α-cristobalite SiO2(101) with 4.9 single silanols per nm², etch step (*CH2)SiF(CH3)2 + H2O(g) → *CH3 + SiF(CH3)2(OH)(g) (H2O breaking the last Si-C back bond), 1.63 nm² cell by r2SCAN+rVV10 → new C-H bond length in the product 1.09 Å